Computed values

1. Pb2HgZn3O6 (space group P3m1): HSE formation energy per atom -0.96 eV/atom
2. Y₄InGaN₆ (space group P2/m, monoclinic): r²SCAN directionally averaged hole effective mass (harmonic mean) 0.705 m_0
3. K2NiF4-type Ca₂SiO₄: DD-RSH-CAM calculated bandgap energy 8.17 eV
4. Cu₃Rh (space group Immm, orthorhombic): optB86b-vdW near-Fermi-level density of states (DOS, window half-width ≈ 0.4 eV) 0.847 states/eV per atom
5. Pb₂MgSSe₂ (space group Imm2, orthorhombic), on the lattice of Pb2CdSSe2: r²SCAN mean NN distance 2.859 Å, average Mg-site bond length (6 nearest neighbors) 2.841 Å
6. LiZr₃ (space group Pmmn, orthorhombic): GGA-PBEsol elastic Debye temperature θ_D 273.5 K
7. V₆CN₂ (space group P-31m, trigonal): SevenNet-0 (machine-learned potential) mean atomic volume 10.7 Å³ per atom
8. Rh₃Si₂ (space group C2/m, monoclinic): r²SCAN mean atomic volume 13.8 Å³ per atom